Calculated properties

[hybrid DFT (HSE06)] HfO2 (hafnium oxide) (#29), complex of a vacant oxygen site and substitutional magnesium on the hafnium site (remark: the host may rearrange around Mg_Hf–v_O(+2); shallow levels aren't counted): upper limit of the stable charge-state range = 2 e
[DFT (r2SCAN)] Cu5Sc5O13(211) surface (#1), terminated by O over 3 O: WF = 4.87 eV